Calculated properties

formula & space group & method & remark & ratio of bulk to shear moduli (K/G) & longitudinal sound velocity [km/s] & transverse speed of sound [km/s] & average acoustic velocity [km/s] & Debye temperature T$_D$ [K] & minimal lattice thermal conductivity (k$_{min}$) [W/(m K)] \\
\hline
Zr$_2$La & #63 & r2SCAN meta-GGA & metallic, and in good metals electrons carry most of the heat & 2.34 & 3.74 & 1.95 & 2.18 & 215 & 0.46 \\
SnScSr & #129 & r2SCAN meta-GGA & metallic, and in good metals electrons carry most of the heat & 1.46 & 4.25 & 2.54 & 2.81 & 265 & 0.52 \\
CsO$_2$ & #12 & r2SCAN meta-GGA & - & 2.49 & 2.84 & 1.45 & 1.63 & 169 & 0.39 \\
Al$_6$Pt$_4$Ca & #187 & r2SCAN meta-GGA & metallic, and in good metals electrons carry most of the heat & 3.20 & 4.79 & 2.25 & 2.53 & 295 & 0.79 \\
Sn$_3$AlBa$_4$ & #25 & r2SCAN meta-GGA & metallic, and in good metals electrons carry most of the heat & 1.62 & 3.29 & 1.92 & 2.13 & 186 & 0.34 \\
olivine YNaGeO$_4$ & - & r2SCAN meta-GGA & - & 1.97 & 6.14 & 3.38 & 3.77 & 467 & 1.2 \\
MnAgTe$_2$ & #11 & r2SCAN+rVV10 & metallic, and in good metals electrons carry most of the heat & 2.99 & 2.96 & 1.42 & 1.60 & 161 & 0.37 \\
Mg2TaN3 & C2/c & r2SCAN meta-GGA & - & 2.00 & 6.56 & 3.59 & 4.01 & 517 & 1.4 \\